Calculated properties

We ran HSEsol on Zr3Cd3Cu2 in P-62m and found that its calculated band gap is 0.00 eV.
We ran PBEsol on CaZn2Ga4 in I4/mmm and found that its lowest optical phonon at the zone centre (negative if imaginary) is -41.26 cm⁻¹.
When VMo3 in Immm is calculated with vdW-DF3-opt2, the volume is 14.9 Å³ per atom.
When AgCu7 in P4/mmm is calculated with HSE06, the formation energy is 0.04 eV per atom.
When BeZn3Te4 in I-42m (+2% (001) biaxial strain) is calculated with PBEsol, the volume is 26.8 Å³ per atom.
When AcRhH6 in R-3m is calculated with HSE06, the calculated smallest direct gap is 3.417 eV.
When NaSe in R3m is calculated with PBEsol (remark: without LO-TO splitting), the highest zone-center phonon is 239 cm⁻¹.
We ran PET-OMat-S (machine-learned potential) on Co2AlSi2 in P-3m1 (-0.75% (10-10) biaxial strain) and found that its lowest optical phonon at the zone centre (negative if imaginary) is 199.1 cm⁻¹.
We ran HSE06 on Ba5Se4Te in I4/m and found that its elastic constant C13 is 13.25 GPa, its elastic constant C33 is 80.86 GPa, its elastic constant C44 is 15.43 GPa, its Poisson's ratio (Hill average) is 0.253, its longitudinal speed of sound in a polycrystal is 3.612 km/s and its transverse speed of sound in a polycrystal is 2.078 km/s.
We ran HSE03 on Ti2CGe MAX phase in P63/mmc (+1.5% (10-10) biaxial strain) and found that its calculated band gap is 0.00 eV. In the lab, unstrained Ti2CGe (P63/mmc) shows a band gap of 0 eV (a metal, no gap).
We ran r2SCAN on SrCu2O4 in Pmna and found that its volume is 13.7 Å³ per atom.
When Mg2HgS3 in Cc is calculated with HSE06, the highest zone-centre vibration of the computed cell is 349.5 cm⁻¹.
We ran r2SCAN on Ba3Au2Zn2As4 in P-3m1 (remark: doubtful: differences from other cells or methods may come from unequal k-meshes, smearings or other settings; without LO-TO splitting) and found that its highest zone-center phonon is 200 cm⁻¹.
We ran PBEsol on Fe5Ni in P4/mmm (+3% uniaxial deformation along [001], cell otherwise fixed) (remark: not the ground state) and found that its lowest optical phonon at the zone centre (negative if imaginary) is 79.53 cm⁻¹.
When CsMgAgSe2 in Cmme is calculated with LAK (remark: doubtful: it includes the strain energy of another functional's geometry), the formation energy is -1.12 eV per atom.
When CaY2InC in P4/mmm is calculated with rSCAN, the density of states within about 0.2 eV of the Fermi level is 0.814 states/eV per atom.
We ran PBEsol on WCo2Cu in I4/mmm and found that its elastic constant C13 is 239.2 GPa, its elastic constant C33 is 375.8 GPa, its elastic constant C44 is 165.4 GPa, its Poisson's ratio (Hill average) is 0.314, its longitudinal speed of sound in a polycrystal is 5.776 km/s and its transverse speed of sound in a polycrystal is 3.011 km/s.
When Ba2Zn in Amm2 is calculated with PBEsol, the Poisson's ratio (Hill average) is 0.291, the longitudinal speed of sound in a polycrystal is 2.436 km/s, the transverse speed of sound in a polycrystal is 1.322 km/s and the elastic Debye temperature is 124.7 K.
When Lu2ZrIn in P4/mmm (using the Sc2ZrIn cell parameters) is calculated with HSE06, the calculated band gap is 0.00 eV.
We ran HSE06 on BaAu2SiSe2Te2 in C2 and found that its calculated smallest direct gap is 1.595 eV.
When PdO2F in C2221 is calculated with LDA, the density of states within about 0.2 eV of the Fermi level is 0.484 states/eV per atom.
When Bi2SnSe5 in P1 is calculated with rVV10, the shear modulus (Hill average) is 5.12 GPa, the Young's modulus (Hill average) is 13.97 GPa and the Poisson's ratio (Hill average) is 0.364.
When MgSn2S2Se in I4/mmm (on the lattice of MgPb2S2Se) is calculated with HSE06+BSE, the median energy of the optical transitions is 2.970 eV.
When Al3As2Sb in Imm2 is calculated with PET-OMat-S (machine-learned potential), the lowest optical phonon at the zone centre (negative if imaginary) is 74.93 cm⁻¹, the mean lattice thermal conductivity at 300 K is 35.74 W/(m K) and the mean lattice thermal conductivity at 300 K with a single isotope of each element is 36.29 W/(m K).